Simulation summary

With r2SCAN, we obtain for C3 Mg1 Zr4 in P6₃/mmc a mass density of 5.45 g cm⁻³, a decomposition energy (negative if stable) of 28 meV atom⁻¹, an atomization energy per atom of 6.70 eV atom⁻¹ and a DOS at the Fermi level of 0.32 per eV per atom.
Calculations on Ba3 I3 Sb1 in I4₁32 with r²SCAN+rVV10 yield an average volume per atom of 48.9 Å³/atom.
Calculations on Cl at an interstitial site in N2 V3 in R-3c with r2SCAN yield a net cell magnetic moment change ΔM for one added Cl atom of 0.12 μ_B.
With r²SCAN+rVV10, we obtain for C2 Nb1 Sn2 Ti3 (0001) in P3m1 a surface formation energy of 2.10 J/m^2.
With r²SCAN+U, we obtain for Ni7SnB16O32 in C2 a bulk modulus K of 186 GPa.
With r2SCAN, we obtain for B3 Ni1 Rh3 in Pnma (rich: B) a surface formation energy of the most favourable termination of the easiest face at the B-rich extreme of 2.06 J/m^2 and a work function of the most stable termination of the lowest-energy surface in the B-rich limit of 4.97 eV.
With r2SCAN, we obtain for the (132) surface of Sr2BeP2 in Cmc21 a surface formation energy of 0.74 J/m^2.
With r²SCANh, we obtain for Ca1 Co4 O8 in C2/m a computed electronic band gap of 1.54 eV.
Calculations on Cu1 Pb1 Tm1 in P6₃mc with r2SCAN yield an average volume per atom of 21.6 Å³/atom.
Calculations on Ga1 K1 Te2 in I-42d with HSE06 yield a net spin moment of 0.00 μ_B/atom.
With r2SCAN, we obtain for Hg7 Mg2 in P-3m1 a mass density of 11.44 g cm⁻³, a decomposition energy (negative if stable) of 36 meV atom⁻¹, an atomization energy per atom of 0.80 eV atom⁻¹ and a DOS at the Fermi level of 0.37 per eV per atom.
Calculations on K2SiN2 in Ibam with r2SCAN yield an average volume per atom of 16.4 Å³/atom.
Calculations on Ca1 Nd2 Te4 (110) in I-42d with r2SCAN (remark: on (110), next to Nd and Te) yield a H₂ dissociation barrier starting from the gas-phase molecule at the r2SCAN level of 0.81 eV, a H₂ dissociation barrier relative to the adsorbed molecule at the r2SCAN level of 0.96 eV, a transition-state energy E_TS for dissociative adsorption of H₂ (r²SCAN) of 0.81 eV and a DFT-r2SCAN energy of side-by-side H₂ dissociation products of 0.77 eV.
Calculations on Ag8 F28 Ga4 Mg3 Rh1 in P1 with r2SCAN (remark: the magnetic order is undecided) yield a maximum local moment m_max of 0.70 μ_B, a magnetization of 0.02 T and a lowest energy among non-FM spin configurations, referenced to FM of 0.0 meV per magnetic atom.
With r²SCAN, averaged at 300 K, over all directions, we obtain for monoclinic Cu₂SiS₃ in Cc a ⟨m_h*⟩ of 1.23 m_e.
With RPBE, we obtain for Pd1 Sr1 (010) in Cmcm a DFT (RPBE) adsorption energy for O* of -0.30 eV, a RPBE adsorption energy of OH of -1.00 eV and a RPBE adsorption energy of O relative to that of OH of 0.71 eV.
Calculations on Al1 Cu3 Pt4 in I4/mmm with r2SCAN yield a mass density of 15.25 g cm⁻³, a decomposition energy (negative if stable) of -4 meV atom⁻¹, an atomization energy per atom of 5.23 eV atom⁻¹ and a DOS at the Fermi level of 0.37 per eV per atom.
Calculations on Cd2 Hg1 Sr1 in Cmcm with r2SCAN yield a mass density of 8.04 g cm⁻³, a decomposition energy (negative if stable) of 7 meV atom⁻¹, an atomization energy per atom of 1.48 eV atom⁻¹ and a DOS at the Fermi level of 0.45 per eV per atom.
Calculations on TlBiO3 in Pna21 with rev-vdW-DF2 yield a formation enthalpy of -1.02 eV atom⁻¹.
Calculations on As1 B24 Ti11 in R-3m (compare: mixture) with LDA against the same mixture relaxed again yield a LDA decomposition energy (compound minus competing-phase mixture) of 127 meV atom⁻¹.
When GeSb2Te4 (R-3m) is measured, the formation enthalpy is -79.14 kJ/mol (layered tetradymite-like, 298 K, silver-saturated, extrapolated from 455-505 K, EMF of galvanic cells). Calculations on hexagonal GeSb2Te4 in R-3m with r²SCAN+D4 yield a formation enthalpy of -0.10 eV atom⁻¹.
Calculations on Cs12Pb11CuBr24Cl12 in P-1 with HSEsol yield an average volume per atom of 35.8 Å³/atom.
Calculations on Bi1 Sc1 Se3 (10-1) in P2₁/m with the study of adsorption in HSE06+D4 (starting from r²SCAN+rVV10's structures) yield an energy of adsorption of CO from the D4-corrected HSE06 hybrid functional of -0.66 eV.
With the study of a defect (r²SCAN, against HSE06's band edges), we obtain for Ag at an interstitial site in Cu3 Sb4 Sm3 in I-43d an energy of formation of the defect with the Fermi energy at the gap centre, in the growth limit that favours it of 2.00 eV and a midgap interstitial formation energy E_form relative to the elemental phase of 2.00 eV.
With optB86b-vdW, we obtain for 1T''-NbTe₂ a formation enthalpy of -0.46 eV atom⁻¹.
Calculations on Br6 Mg1 Nb1 (10-13) in P-31c with r²SCAN+rVV10 yield a surface formation energy of 0.20 J/m^2.
With r²SCANh, we obtain for As2 Cu2 Sr1 in I4/mmm an average volume per atom of 18.8 Å³/atom.
With r²SCAN+rVV10, we obtain for Zr3Zn3O in Fd-3m a bulk modulus K of 138 GPa.
With HSE06, we obtain for ScRhO3 in Pnma a computed minimum direct band gap of 2.88 eV.
Calculations on Be1 Ca1 O5 Y2 in Pnma with r2SCAN yield a formation enthalpy of -3.43 eV atom⁻¹.
Calculations on interstitial Cu in inverse spinel Zn2SnO4 in Imma with r2SCAN yield a change in cell volume induced by one extra copper atom of 16.8 Å³ and a net cell magnetic moment change ΔM for one added Cu atom of 0.00 μ_B.
With HSE06, we obtain for Ca1 Nb1 O4 in Imma a computed electronic band gap of 3.04 eV.